Simulation summary

boron nitride (BN) (F$\bar{4}$3m, #216) by HSE06 → long-wavelength transverse optical (TO) phonon frequency 1082 cm-1 [measured: zone-centre TO phonon = 132 meV (zincblende, 300 K, infrared reflectivity)]